## Ag diffusion along the Σ9 (221)[1-10] symmetric tilt grain boundary in fcc Au
DFT-r2SCAN results
remark: this method missed its lab check
Em(Ag_Au–V_Au) along [1-10]: 0.42 eV
Em(Ag_Au–V_Au) along [11-4]: 0.52 eV
barrier to silver migration by an interstitial or interstitialcy mechanism along [11-4]: 0.50 eV